Computed values

r²SCAN run on IrNa3O4 in Cmmm, at 300 K finished: cutoff frequency for 50% of the phonon heat transport = 106 cm-1, cutoff frequency for 90% of the phonon heat transport = 312 cm-1
r²SCAN run on m-NbLaO4, at 600 K finished: cutoff frequency for 50% of the phonon heat transport = 76 cm-1, cutoff frequency for 90% of the phonon heat transport = 414 cm-1
r²SCAN+rVV10 run on Sn2Ca3S7 in P6_3, at 300 K finished: cutoff frequency for 50% of the phonon heat transport = 40 cm-1, cutoff frequency for 90% of the phonon heat transport = 83 cm-1
r²SCAN+U run on FeY2O5 in Pnma, at 300 K finished: cutoff frequency for 50% of the phonon heat transport = 58 cm-1, cutoff frequency for 90% of the phonon heat transport = 181 cm-1
r²SCAN+rVV10 run on Ba2CaAl2P4 in C2/m, at 600 K finished: cutoff frequency for 50% of the phonon heat transport = 54 cm-1, cutoff frequency for 90% of the phonon heat transport = 201 cm-1
r²SCAN+rVV10 run on tetradymite (Bi2Te2S), at 600 K finished: cutoff frequency for 50% of the phonon heat transport = 28 cm-1, cutoff frequency for 90% of the phonon heat transport = 105 cm-1
r²SCAN run on Ga7BN8 in Cm, at 300 K finished: cutoff frequency for 50% of the phonon heat transport = 92 cm-1, cutoff frequency for 90% of the phonon heat transport = 189 cm-1
r²SCAN run on VBa2S3F2 in Pnma, at 300 K finished: cutoff frequency for 50% of the phonon heat transport = 39 cm-1, cutoff frequency for 90% of the phonon heat transport = 113 cm-1
r²SCAN run on GaYO3 in C2/c, at 300 K finished: cutoff frequency for 50% of the phonon heat transport = 60 cm-1, cutoff frequency for 90% of the phonon heat transport = 188 cm-1
r²SCAN run on HoPS4 in I41/acd, at 600 K finished: cutoff frequency for 50% of the phonon heat transport = 29 cm-1, cutoff frequency for 90% of the phonon heat transport = 64 cm-1
r²SCAN run on NdZnSbO in P4/nmm, at 600 K finished: cutoff frequency for 50% of the phonon heat transport = 53 cm-1, cutoff frequency for 90% of the phonon heat transport = 363 cm-1
r²SCAN run on Pt2BaS4 in P2_1/m, at 600 K finished: cutoff frequency for 50% of the phonon heat transport = 40 cm-1, cutoff frequency for 90% of the phonon heat transport = 157 cm-1